First-principles data

When Sr<sub>3</sub>As<sub>4</sub> (No. 43) is calculated with r2SCAN with spin-orbit coupling, the spin splitting at the top of the valence band with the r2SCAN meta-GGA is 1 meV, the spin splitting at the bottom of the conduction band with the r2SCAN meta-GGA is 0.000 meV, the r²SCAN linear spin-splitting constant α<sub>CBM</sub> is 0.11 eV Å, the Rashba character of the spin texture around the conduction band minimum in r²SCAN is 53 % and the proportion of conduction band edge spin polarization along one axis, r2SCAN meta-GGA is 100 %.